Compound & Symmetry & Case & experimental value & Method & Remark & Result \\
\hline
Ni4GeSi3 & R3 & -1% biaxial strain in the (11-20) plane & - & MACE-MPA-0 (machine-learned potential) & - & V/N 11.5 A^3/atom \\
HfPtSe$_{4}$ & P2/m & +0.5% isotropic strain within the (100) plane & - & LDA & doubtful: the gap is so narrow that the bands may be crossed or inverted & calculated minimum vertical band gap 0.489 eV \\
MoGeSi & Fdd2 & - & - & MACE-MPA-0 (machine-learned potential) & - & formation energy -0.26 eV per atom \\
In$_{2}$AuSb$_{3}$ & Imm2 & - & - & r2SCAN & - & density of states within about 0.2 eV of the Fermi energy 0.430 states/eV per atom; Hill-averaged shear modulus G$_{H}$ 7.69 GPa; Young's modulus E in the Hill approximation 21.88 GPa; Poisson's ratio from the Hill-averaged bulk and shear moduli 0.423; polycrystalline longitudinal sound velocity 2.945 km/s; polycrystalline transverse sound velocity 1.077 km/s \\
nickel oxide & R$\bar{3}$m & - & bulk modulus = 170.99 GPa (trigonal, single crystal, 296 K, isothermal, Hill average, ultrasonic pulse) & PBEsol & - & B$_{0}$ 224 GPa \\
TiMo$_{7}$ & C2/m & - & - & MACE-MPA-0 (machine-learned potential) & - & formation energy -0.09 eV per atom \\
ordered In$_{0.25}$Ga$_{0.75}$N & P$\bar{4}$m2 & - & - & PBEsol & - & B$_{0}$ 172 GPa \\
W$_{2}$O$_{3}$Se$_{3}$ & Cmm2 & 1 GPa & - & PBE+D3(BJ) & - & V/N 23.7 A^3/atom \\